DFT results

DFT (r2SCAN) gives Pd8Sn3 (space group C2/m) (+1.5% uniaxial strain along [100]) a longest center-to-vertex distance in the Pd coordination polyhedron of 2.971 Å and an average lateral strain of -0.669 %.

RPA@r²SCAN predicts that HfIr2Cu (space group P4/mmm) has an E_f of -0.61 eV atom⁻¹.

SOGGA predicts that SrAg2Hg6 (space group Immm) has a calculated energy band gap of 0.00 eV.

DFT (r2SCAN) gives La3AuN3 (space group P4/mmm) an E_f of -1.34 eV atom⁻¹.

MS1 predicts that ScNi2Si3 (space group I4/mmm) (remark: doubtful: it includes the strain energy of another functional's geometry) has an E_f of -0.58 eV atom⁻¹.

r²SCAN+rVV10 predicts that manganese tribromide (space group R-3) (AFM, alternating (10-10) planes) has a volume per atom of 27.3 Å^3/atom.

DFT-PBEsol predicts that TiRuPt2Si5 (space group P3m1) (under uniaxial strain of +0.75% in the [0001] direction) has a volume per atom of 15.9 Å^3/atom.

DFT (LDA) gives IrPd2Ge4 (space group P-1) (under uniaxial strain of -2% in the [001] direction) a DOS near E_F (about ±0.2 eV) of 0.330 states/eV per atom.